ωB97X-D3(BJ) predicts that the reactant complex of the gas-phase reaction Zr(N(CH3)2)4 + SiH3NHSiH3 → Zr(N(SiH3)2)(N(CH3)2)3 + HN(CH3)2 (singlet; second reactant: a molecular model of an imide bridge; surface modeled: silicon nitride) has a Zr-N distance (bond that the reaction breaks) of 2.22 Å, a Zr-N Mayer bond order (bond that the reaction breaks) of 0.51, a H-N distance (bond that the reaction breaks) of 1.01 Å, a H-N Mayer bond order (bond that the reaction breaks) of 0.89, a Zr-N distance (bond that the reaction forms) of 2.39 Å and a Zr-N Mayer bond order (bond that the reaction forms) of 0.34.